First-principles data

crystal & space group & functional & result \\
\hline
monoclinic Ca$_2$Ta$_2$VO$_8$ & C2/c & r2SCAN+U & first-neighbor distance r(Ta–O) 1.86 Å; first-neighbor distance r(V–O) 2.14 Å; first-neighbor distance r(Ca–O) 2.20 Å \\
rhombohedral LaNd$_3$Al$_4$O$_{12}$ & R32 & r2SCAN & first-neighbor distance r(Al–O) 1.90 Å; first-neighbor distance r(Nd–O) 2.42 Å; first-neighbor distance r(La–O) 2.46 Å \\
rhombohedral Li$_3$Mn$_3$VS$_8$ & R$\bar{3}$m & r2SCAN & first-neighbor distance r(V–S) 2.41 Å; first-neighbor distance r(Mn–S) 2.42 Å; first-neighbor distance r(Li–S) 2.58 Å \\
triclinic CuSb$_2$F$_{12}$ & P$\bar{1}$ & r2SCAN+U+rVV10 & first-neighbor distance r(Sb–F) 1.85 Å; first-neighbor distance r(Cu–F) 1.90 Å \\
hexagonal LiBa$_3$N & P6$_3$/mmc & r2SCAN+rVV10 & first-neighbor distance r(Ba–N) 2.70 Å; first-neighbor distance r(Li–Ba) 4.12 Å \\
monoclinic Cs$_2$ZnPH & P2$_1$/m & r2SCAN+rVV10 & first-neighbor distance r(Zn–H) 1.69 Å; first-neighbor distance r(Zn–P) 2.32 Å; first-neighbor distance r(Cs–H) 3.06 Å \\
triclinic C$_7$H$_{14}$MnO$_{12}$ & P$\bar{1}$ & r2SCAN+U+rVV10 & first-neighbor distance r(H–O) 0.97 Å; first-neighbor distance r(H–C) 1.08 Å; first-neighbor distance r(C–O) 1.25 Å; first-neighbor distance r(Mn–O) 2.11 Å \\
triclinic Mo$_3$Rh$_2$Pt$_2$ & P$\bar{1}$ & r2SCAN & first-neighbor distance r(Mo–Rh) 2.68 Å; d$_{NN}$(Mo–Mo) 2.70 Å; first-neighbor distance r(Mo–Pt) 2.70 Å \\
Rb2PoTe3O12 & R-3m & r2SCAN & first-neighbor distance r(Te–O) 1.89 Å; first-neighbor distance r(Po–O) 2.21 Å; first-neighbor distance r(Rb–O) 3.17 Å \\
monoclinic Ba$_2$Ag$_2$TeSe$_2$ & C2/m & r2SCAN+rVV10 & first-neighbor distance r(Ag–Se) 2.67 Å; first-neighbor distance r(Ag–Te) 2.85 Å; first-neighbor distance r(Ba–Se) 3.20 Å \\
orthorhombic Pd$_{14}$AuGe & Amm2 & r2SCAN & first-neighbor distance r(Pd–Ge) 2.73 Å; d$_{NN}$(Pd–Pd) 2.74 Å; first-neighbor distance r(Pd–Au) 2.75 Å \\
triclinic C$_{19}$H$_{15}$N$_3$O & P$\bar{1}$ & r2SCAN+rVV10 & first-neighbor distance r(C–H) 1.08 Å; first-neighbor distance r(C–N) 1.15 Å; first-neighbor distance r(C–O) 1.35 Å; d$_{NN}$(C–C) 1.39 Å \\
triclinic Ca$_4$MnFe$_3$Si$_{10}$O$_{30}$ & P1 & r2SCAN+U & first-neighbor distance r(Si–O) 1.55 Å; first-neighbor distance r(Mn–O) 1.86 Å; first-neighbor distance r(Fe–O) 1.87 Å; first-neighbor distance r(Ca–O) 2.13 Å \\
monoclinic CaAu$_6$ & C2/c & r2SCAN & d$_{NN}$(Au–Au) 2.76 Å; first-neighbor distance r(Ca–Au) 3.13 Å \\
tetragonal LaAg$_6$Ga$_2$ & P4/mmm & r2SCAN & d$_{NN}$(Ga–Ga) 2.46 Å; first-neighbor distance r(Ag–Ga) 2.63 Å; d$_{NN}$(Ag–Ag) 2.86 Å; first-neighbor distance r(La–Ga) 3.36 Å \\
ScBe3As3 & R-3 & r2SCAN & first-neighbor distance r(Be–As) 2.27 Å; first-neighbor distance r(Sc–As) 2.73 Å \\
monoclinic BiAs$_3$Se$_6$ & P2$_1$/m & r2SCAN+rVV10 & first-neighbor distance r(As–Se) 2.40 Å; first-neighbor distance r(Bi–Se) 2.78 Å \\
Na3LiHf2Se6 & C2/m & r2SCAN & first-neighbor distance r(Hf–Se) 2.68 Å; first-neighbor distance r(Li–Se) 2.81 Å; first-neighbor distance r(Na–Se) 2.90 Å \\
CsCoUS3 & Cmcm & r2SCAN+rVV10 & first-neighbor distance r(Co–S) 2.27 Å; first-neighbor distance r(U–S) 2.69 Å; first-neighbor distance r(Cs–S) 3.46 Å \\
Cs2KGdF6 & I4/m & r2SCAN & first-neighbor distance r(Gd–F) 2.22 Å; first-neighbor distance r(K–F) 2.58 Å; first-neighbor distance r(Cs–F) 3.09 Å \\
orthorhombic TaGaAl & Cmcm & r2SCAN & d$_{NN}$(Al–Al) 2.68 Å; first-neighbor distance r(Ta–Ga) 2.69 Å \\
orthorhombic U$_3$Ni$_5$Al$_{19}$ & Cmcm & r2SCAN & first-neighbor distance r(Ni–Al) 2.35 Å; d$_{NN}$(Al–Al) 2.60 Å; first-neighbor distance r(U–Al) 3.05 Å \\
Pd2BiSb & P-6m2 & r2SCAN & d$_{NN}$(Pd–Pd) 2.78 Å; first-neighbor distance r(Pd–Sb) 2.79 Å; first-neighbor distance r(Pd–Bi) 2.83 Å \\
TlAgHg2F8 & Pmmm & r2SCAN & first-neighbor distance r(Tl–F) 2.22 Å; first-neighbor distance r(Hg–F) 2.31 Å; first-neighbor distance r(Ag–F) 2.43 Å \\